interstitial B at the Σ5 (310)[001] symmetric tilt grain boundary in CsCl-type NiAl, boron at an areal density of one atom per 0.52 nm² of interface, tensile loading normal to the interface at 0 K, transverse lattice held constant, 112-site bicrystal with a minimum width of 5.7 Å and interfaces 13 Å apart, strain based on the impurity-free bicrystal's length; DFT (r2SCAN); distance between the Ni-Ni neighbours that the load stretches most (at the highest stress) 3.42 Å; radius of the largest void, to the nearest nucleus (at the highest stress) 2.3 Å; largest lateral slip between neighbouring atoms (at the highest stress) 0.3 Å